germanium (space group Fd-3m) substitutionally doped with bismuth to 6.8×10²⁰ atoms/cm³ (1.56 atomic percent) (neutral dopants arranged periodically, fixed undoped r2SCAN cell, without spin-orbit interaction, E$_c$ evaluated at L) was studied in r2SCAN (remark: the same calculation in HSE06 missed its lab check; the sampled k-points may miss some valleys), where its optical bandgap increase of the undoped host with as many excess electrons in a homogeneous neutralizing background equals 0.498 eV, its conductivity effective mass of the undoped host with an equal electron concentration in jellium equals 0.167 m_e and its unscreened plasma frequency of the undoped host with the same number of electrons in a jellium background equals 2.38 eV.
GaAs (F-43m) with Si on 3.7% of the Ga sites (8.1×10²⁰ cm⁻³) (periodic array of neutral dopants, at the undoped r2SCAN lattice, no spin-orbit coupling) was studied in HSE06 on r2SCAN geometries (remark: this method missed its lab check), where its absorption-edge blueshift of the pristine host in the rigid-band approximation (RBA) at equivalent electron doping equals 0.811 eV, its optical effective mass of the undoped host in the rigid-band approximation at the same electron concentration equals 0.204 m_e and its unscreened free-carrier plasma energy from rigid filling of the undoped host's conduction bands to the same electron concentration equals 2.34 eV.
Be-doped GaAs (F-43m, 8.1×10²⁰ cm⁻³, 3.7% of Ga sites substituted) (without spin-orbit coupling, periodic arrangement of neutral dopant atoms, undoped bulk r2SCAN cell dimensions) was studied in r2SCAN (remark: the same calculation in HSE06 missed its lab check), where its rigid-band blue shift of the absorption edge of the undoped host at the same hole density equals 0.471 eV, its optical m* (undoped host, RBA, same hole density p) equals 0.413 m_e and its unscreened free-carrier plasma energy from rigid emptying of the undoped host's valence bands to the same hole concentration equals 1.65 eV.
germanium-doped R3m InGaZnO$_4$ with a dopant concentration of 1.4×10²¹ cm⁻³ (11.1% of the zinc sites) (gallium and zinc occupying different crystal layers, neutral dopant superlattice, r2SCAN cell parameters of the undoped host, SOC excluded) was studied in HSE06 on r2SCAN geometries (remark: this method missed its lab check), where its absorption-edge blueshift of the pristine host in the rigid-band approximation (RBA) at equivalent electron doping equals 1.902 eV, its optical effective mass of the undoped host in the rigid-band approximation at the same electron concentration equals 0.619 m_e and its unscreened free-carrier plasma energy from rigid filling of the undoped host's conduction bands to the same electron concentration equals 2.46 eV.
Within TASK on r2SCAN geometries, hexagonal GaN (P63mc) in which Mg substitutes for 2.08% of the Ga (dopant concentration 9.2×10²⁰ cm⁻³) (without spin-orbit coupling, periodic arrangement of neutral dopant atoms, undoped bulk r2SCAN cell dimensions) (remark: the same calculation in HSE06 missed its lab check) is found to have a shift of the absorption edge to higher energy of 0.258 eV, a hole optical mass of 1.51 m_e and an ω$_p$ (unscreened) of 0.913 eV.
Within r2SCAN, SnO2 (P42/mnm) with F on 1.56% of the O sites (8.6×10²⁰ cm⁻³) (periodic array of neutral dopants, at the undoped r2SCAN lattice, no spin-orbit coupling) (remark: the same calculation in HSE06 missed its lab check) is found to have an absorption-edge blueshift of the pristine host in the rigid-band approximation (RBA) at equivalent electron doping of 1.279 eV, an optical effective mass of the undoped host in the rigid-band approximation at the same electron concentration of 0.377 m_e and an unscreened free-carrier plasma energy from rigid filling of the undoped host's conduction bands to the same electron concentration of 1.78 eV.
InAs (F-43m) with Mg on 3.12% of the In sites (5.6×10²⁰ cm⁻³) (periodic array of neutral dopants, at the undoped r2SCAN+rVV10 lattice, no spin-orbit coupling) was studied in LAK on r2SCAN geometries (remark: the same calculation in HSE06 missed its lab check), where its rigid-band blue shift of the absorption edge of the undoped host at the same hole density equals 0.353 eV, its optical m* (undoped host, RBA, same hole density p) equals 0.490 m_e and its unscreened free-carrier plasma energy from rigid emptying of the undoped host's valence bands to the same hole concentration equals 1.25 eV.
Within TASK on r2SCAN geometries, substitutional Ge_(1−x)Ga_x (Fd-3m, x = 3.12%, [Ga] = 1.4×10²¹ cm⁻³) (neutral dopants arranged periodically, fixed undoped r2SCAN cell, without spin-orbit interaction, E$_c$ evaluated at L) (remark: the same calculation in HSE06 missed its lab check) is found to have an optical gap widening in a charged cell of the undoped host with as many holes and a uniform negative background of 0.988 eV, a conductivity effective mass of the undoped host with an equal hole concentration in jellium of 0.299 m_e and a ħω_p (unscreened, undoped host with jellium background, equal hole density) of 2.51 eV.
ZnO (P63mc) with F on 6.25% of the O sites (2.6×10²¹ cm⁻³) (periodic array of neutral dopants, at the undoped r2SCAN lattice, no spin-orbit coupling) was studied in HSE06 on r2SCAN geometries (remark: this method missed its lab check), where its absorption-edge blueshift of the pristine host in the rigid-band approximation (RBA) at equivalent electron doping equals 1.999 eV, its optical effective mass of the undoped host in the rigid-band approximation at the same electron concentration equals 0.550 m_e and its unscreened free-carrier plasma energy from rigid filling of the undoped host's conduction bands to the same electron concentration equals 2.57 eV.
Ge-doped InP (F-43m, 6.1×10²⁰ cm⁻³, 3.12% of P sites substituted) (periodic impurity array (q = 0), undoped r2SCAN+rVV10 latt. params., w/o SOC) was studied in HSE06 on r2SCAN geometries (remark: this method missed its lab check), where its rigid-band blue shift of the absorption edge of the undoped host at the same hole density equals 0.337 eV, its optical m* (undoped host, RBA, same hole density p) equals 0.496 m_e and its unscreened free-carrier plasma energy from rigid emptying of the undoped host's valence bands to the same hole concentration equals 1.31 eV.
Within r2SCAN, ZnO (P63mc) with Ge on 2.78% of the Zn sites (1.2×10²¹ cm⁻³) (periodic array of neutral dopants, at the undoped r2SCAN lattice, no spin-orbit coupling) (remark: the same calculation in HSE06 missed its lab check) is found to have an absorption-edge blueshift of the pristine host in the rigid-band approximation (RBA) at equivalent electron doping of 1.891 eV, an optical effective mass of the undoped host in the rigid-band approximation at the same electron concentration of 0.566 m_e and an unscreened free-carrier plasma energy from rigid filling of the undoped host's conduction bands to the same electron concentration of 2.39 eV.
Within TASK on r2SCAN geometries, hafnium-doped R3m InGaZnO$_4$ with a dopant concentration of 3.1×10²¹ cm⁻³ (25% of the indium sites) (gallium and zinc occupying different crystal layers, neutral dopant superlattice, r2SCAN cell parameters of the undoped host, SOC excluded) (remark: the same calculation in HSE06 missed its lab check) is found to have an absorption-edge blueshift of the pristine host in the rigid-band approximation (RBA) at equivalent electron doping of 1.906 eV, an optical effective mass of the undoped host in the rigid-band approximation at the same electron concentration of 0.655 m_e and an unscreened free-carrier plasma energy from rigid filling of the undoped host's conduction bands to the same electron concentration of 2.54 eV.